Si: the Si(001) surface with 1 Cl and 2 Ge added, structure 4fabb9
functional: PBEsol
energy from the start: -0.97 eV